Formula, Space group, Case, Functional, Remark, Result, measured
Ca2Au4InAl3, "P-4m2, tetragonal", "neutral In-on-Au antisite defect (InAu) (site 1 of 3), 30-site supercell, all Δμ = 0 relative to the elemental phases", r2SCAN, -, formation energy E_f 0.94 eV, -
LaPtAlSi2, "I4mm, tetragonal", "(100) slab, 8.7 Å thin film", r2SCAN, -, calculated Eg 0.00 eV, -
Hf3ZrN3, "R3m, rhombohedral", "As at the N position (AsN) (site 3 of 3), site fraction 1/12", WC, -, "near-Fermi-level density of states (DOS, window half-width ≈ 0.4 eV) 0.436 states/eV per atom", -
Rb2Ag2ZrSe2Te2, "C2, monoclinic", "neutral Se vacancy defect (VSe), 36-atom supercell", PBEsol, -, calculated widest DOS gap near the Fermi level EF 1.466 eV; calculated HOMO-LUMO gap 1.466 eV, -
Ti2Cu3Al3, Pmmm, "neutral Al vacancy (site 2 of 3), 32-atom cell, from the pure elements", r2SCAN, -, formation energy E_f 2.47 eV, -
V5Cr4Zn, P4/mmm, "(110) surface, 8.2 Å film", HSE06, -, calculated Eg 0.00 eV, -
AuSbS2, "P-1, triclinic", "(010) slab, 11.6 Å thin film", r2SCAN, -, conduction band minimum below the vacuum level 4.39 eV, -
ZrNbW4, F-43m, "neutral Zr vacancy, 24-atom cell", PBEsol, -, "near-Fermi-level density of states (DOS, window half-width ≈ 0.4 eV) 0.581 states/eV per atom", -
NbMo4Pt2Cu, "P-4m2, tetragonal", "Pd at the Cu position (PdCu), site fraction 1/4", PBEsol, -, "near-Fermi-level density of states (DOS, window half-width ≈ 0.4 eV) 0.787 states/eV per atom", -
zircon-type ScVO4, "I41/amd, tetragonal", "Ga at the vanadium position (Ga_{V}), site fraction 1/8", r2SCAN, -, unit cell dimension a 6.776 angstrom; lattice constant c 6.173 angstrom; average distance from the impurity site to the 4 nearest atoms 1.824 angstrom; atomic volume change ΔΩ/Ω0 0.780 %, -
Na3CoO2, P42/mnm, "(100) surface, 13.9 Å film", r2SCAN, "doubtful: the cells may be in different spin or electronic states, so their differences needn't come from the stated change", E_surf 0.51 J m⁻², -
Hf3Zr2C4N, R-3m, "P substituting for N, 1 in 4", r2SCAN, -, unit cell dimension a 3.314 angstrom; lattice constant c 40.55 angstrom; average distance from the impurity site to the 6 nearest atoms 2.480 angstrom; atomic volume change ΔΩ/Ω0 2.488 %, -
Mg4AuZn3, "R-3m, rhombohedral", "(10-10) slab, 5.3 Å thin film", r2SCAN, -, vacuum work function 3.80 eV, -
SrAl4Ga2, "Pmm2, orthorhombic", -, r2SCAN, -, calculated density 3.736 g/cm3; ⟨dNN⟩ 2.648 angstrom; unit cell dimension a 4.286 angstrom; b-axis lattice constant 4.339 angstrom; lattice constant c 8.007 angstrom; mean Ga–neighbor distance (3 nearest neighbors) 2.568 angstrom, -
chalcopyrite MgSiP2, -, "Ta at the Mg position (TaMg), site fraction 1/10", r2SCANh, "doubtful: the moment doesn't fit the electron count, so bands are partly filled on this k-mesh", calculated widest DOS gap near the Fermi level EF 1.077 eV; calculated HOMO-LUMO gap 0.000 eV; net μ_spin per cell 1.249 μB; maximum local spin moment 0.641 μB, "undoped MgSiP2 (chalcopyrite, I-42d): band gap 2.03 eV (298 K, pseudodirect, E perpendicular to c, photoconductivity)"
Ta2NbFe8Ga, P3m1, -, r2SCAN, doubtful, "near-Fermi-level density of states (DOS, window half-width ≈ 0.4 eV) 0.832 states/eV per atom; spin polarisation of the electronic states near the Fermi level -0.42 %; maximum local spin moment 2.408 μB", -
Ni3Sn-type Ni3In, -, "(0001) slab, 8.3 Å thin film", PBEsol, doubtful, net spin moment 0.23 μB per atom, -
Pd5Au, "C2/m, monoclinic", "(010) slab, 16.6 Å thin film", HSE12s, -, calculated Eg 0.00 eV, -
BaCaSnSb2, "C2, monoclinic", -, v2-sregTM, -, "near-Fermi-level density of states (DOS, window half-width ≈ 0.4 eV) 0.401 states/eV per atom", -
InGaAl8As4Sb6, "Pm, monoclinic", -, M05-2X, -, median optical transition energy E_med 6.509 eV, -
La2CoGe2, "C2/m, monoclinic", "neutral La vacancy defect (VLa) (11-fold site), 30-atom supercell", PBEsol, -, "near-Fermi-level density of states (DOS, window half-width ≈ 0.4 eV) 0.846 states/eV per atom", -
Ga6N2As3Sb, "Pmm2, orthorhombic", -, AM05, -, "near-Fermi-level density of states (DOS, window half-width ≈ 0.4 eV) 0.089 states/eV per atom", -
FrTlCl3, "R-3, rhombohedral", -, PBEsol, -, unit cell dimension a 7.895 angstrom; lattice constant c 18.75 angstrom, -
SmTl3, Pm-3m, -, r2SCAN+SOC, -, "near-Fermi-level density of states (DOS, window half-width ≈ 0.2 eV) 1.133 states/eV per atom; maximum local spin moment 5.400 μB; largest orbital moment magnitude on any atom 0.736 μB", -
RhZn7, "Fm-3m, cubic", "neutral Zn vacancy defect (VZn) (next to 2 Rh and 10 Zn), 32-atom supercell", HSE06, -, "near-Fermi-level density of states (DOS, window half-width ≈ 0.4 eV) 0.300 states/eV per atom", -
PrAlH6, "R-3m, rhombohedral", "(11-20) slab, 9.4 Å thin film", HSE06, -, calculated Eg 2.97 eV, -
Sr3PbTe4, "P4/mmm, tetragonal", "neutral Sr self-interstitial (Sr_{i}), 32-atom supercell", HSE06, -, calculated widest DOS gap near the Fermi level EF 1.119 eV; calculated HOMO-LUMO gap 1.119 eV, -
MgYPd, "P-62m, hexagonal", "Cd at the Mg position (CdMg), site fraction 1/9", r2SCAN, -, unit cell dimension a 7.471 angstrom; lattice constant c 4.031 angstrom; average distance from the impurity site to the 12 nearest atoms 3.124 angstrom; atomic volume change ΔΩ/Ω0 -0.093 %, -
NiB, Cmcm, "Sn substituting for Ni, 1 in 12", r2SCAN, -, unit cell dimension a 3.066 angstrom; b-axis lattice constant 7.387 angstrom; lattice constant c 2.987 angstrom; average distance from the impurity site to the 7 nearest atoms 2.355 angstrom; atomic volume change ΔΩ/Ω0 7.071 %, -
Rh3Co7, "Cm, monoclinic", "Ru at the Rh position (RuRh) (next to 10 Co and 2 Rh), site fraction 1/9", r2SCAN, -, unit cell dimension a 4.456 angstrom; b-axis lattice constant 12.94 angstrom; lattice constant c 4.112 angstrom; average distance from the impurity site to the 12 nearest atoms 2.565 angstrom; atomic volume change ΔΩ/Ω0 0.050 %, -
Y2Fe3Si, "P63/mmc, hexagonal", "Ti at the Y position (TiY), site fraction 1/12", PBEsol, doubtful, substitution energy -0.31 eV, -
Ta8Al, "C2/m, monoclinic", -, r2SCAN, -, "near-Fermi-level density of states (DOS, window half-width ≈ 0.4 eV) 0.914 states/eV per atom", -